DFT results

Q: What does r²SCAN give for Ca2AgGaN (space group P21/m)?
A: The interband ε2 (3 eV) is 5.4 and the interband ε2 (5 eV) is 4.8.

Q: What does r²SCAN give for β-MgAgSb?
A: The interband ε2 (3 eV) is 26 and the interband ε2 (5 eV) is 6.4.

Task: estimate the r²SCAN result for Cu2AgZn2Ga2 (space group C2/m).
Answer: interband ε2 (3 eV) 12 and interband ε2 (5 eV) 4.3

Task: estimate the r²SCAN result for Mg2Ni3Si5 (space group Cmc21).
Answer: interband ε2 (3 eV) 21 and interband ε2 (5 eV) 10

Q: What does r²SCAN give for Ca2MgZn (space group Cmcm)?
A: The interband ε2 (0.5 eV) is 77, the interband ε2 (0.75 eV) is 37, the interband ε2 (1 eV) is 29, the interband ε2 (1.25 eV) is 20, the interband ε2 (1.5 eV) is 11 and the interband ε2 (2 eV) is 6.8.

Task: estimate the r²SCAN result for Ti2Co3Ni (space group R-3m).
Answer: interband ε2 (0.5 eV) 70, interband ε2 (0.75 eV) 60, interband ε2 (1 eV) 59, interband ε2 (1.25 eV) 57, interband ε2 (1.5 eV) 39 and interband ε2 (2 eV) 23

Task: estimate the r²SCAN result for MoFeSi (space group F-43m).
Answer: interband ε2 (3 eV) 23 and interband ε2 (5 eV) 11

Q: What does r²SCAN give for Pd5In2Ge (space group Pbam)?
A: The interband ε2 (3 eV) is 9.2 and the interband ε2 (5 eV) is 6.9.

Q: What does r²SCAN give for TmAu4 (space group I4/m)?
A: The interband ε2 (3 eV) is 11 and the interband ε2 (5 eV) is 7.4.

Task: estimate the r²SCAN result for Sr2AgZn (space group Amm2).
Answer: interband ε2 (3 eV) 3.9 and interband ε2 (5 eV) 2.4

Task: estimate the r²SCAN result for PdSbS (space group Pca21).
Answer: interband ε2 (0.5 eV) 39, interband ε2 (0.75 eV) 29, interband ε2 (1 eV) 14, interband ε2 (1.25 eV) 14, interband ε2 (1.5 eV) 16 and interband ε2 (2 eV) 18

Task: estimate the r²SCAN result for Ti4VMn5 (space group P4/mmm).
Answer: interband ε2 (3 eV) 20 and interband ε2 (5 eV) 11